Pt12Ni3Cu (P4/mmm), Ag substituting for Pt (site 3 of 5), 4.17% Ag
functional: DFT-PBEsol
remark: doubtful
net spin magnetic moment per cell: 4.887 Bohr magnetons

rocksalt MgO, Se incorporated on the Mg sublattice (SeMg), 1 in 27
functional: r2SCAN+D3(BJ)-ATM
net spin magnetic moment per cell: 2 Bohr magnetons
largest local spin magnetic moment μ$_{spin}$: 0.689 Bohr magnetons

Sr3SiO5 (P4/ncc), Bi substituting for Sr (6-fold site), 1 in 12
functional: r2SCAN+D3(BJ)
net spin magnetic moment per cell: 1 Bohr magnetons
largest local spin magnetic moment μ$_{spin}$: 0.210 Bohr magnetons

Cs$_5$Nb$_2$S$_4$Cl$_9$ (Immm, No. 71), Mo incorporated on the Nb sublattice (MoNb), 1 in 4
functional: DFT-PBEsol
net spin magnetic moment per cell: 1 Bohr magnetons
largest local spin magnetic moment μ$_{spin}$: 0.575 Bohr magnetons

MgCN2 (R-3m), Mo substituting for Mg, 1 in 13
functional: OFR2
net spin magnetic moment per cell: 2.001 Bohr magnetons
largest local spin magnetic moment μ$_{spin}$: 1.701 Bohr magnetons

BaVF6 (R-3m), In substituting for V, 12.5% In
functional: DFT-r2SCAN
net spin magnetic moment per cell: 6 Bohr magnetons
largest local spin magnetic moment μ$_{spin}$: 0.733 Bohr magnetons

LiF$_2$H (P6$_3$/mmc, No. 194), neutral H vacancy (VH), 32-atom cell
functional: mBJ
net spin magnetic moment per cell: 1 Bohr magnetons
largest local spin magnetic moment μ$_{spin}$: 0.499 Bohr magnetons

Te$_4$O$_9$ (R-3, No. 148), Zr incorporated on the Te sublattice (ZrTe) (6-fold site), 1 in 8
functional: HLE17
net spin magnetic moment per cell: 1.997 Bohr magnetons
largest local spin magnetic moment μ$_{spin}$: 0.156 Bohr magnetons